Computed values

1. Tl3GeTe3 in P-1, no. 2: r²SCAN+rVV10 formation energy -0.28 eV/atom
2. BaUON2 in P4/mmm, no. 123: r²SCAN formation energy -2.12 eV/atom